Simulation summary

formula & symmetry & case & method & mean nearest-neighbor separation [Å] & avg. NN distance at the Cd site (6 neighbors) [Å] \\
\hline
SnCd$_{5}$SeTe$_{5}$ & Pm & lattice parameters set to SnGe$_{5}$SeTe$_{5}$ values & r²SCAN & 2.928 & 3.040 \\